Calculated properties

Compound, Space group, Theory, Result
Fe5Pt6Cu, #65, r²SCAN with spin–orbit coupling, copper orbital moment m_orb for S ∥ a -0.004 μ_B
FeCu, #67, r²SCAN with spin–orbit coupling, Fe orbital magnetic moment (spin quantization axis along b) 0.047 μ_B; iron orbital moment m_orb for S ∥ a 0.047 μ_B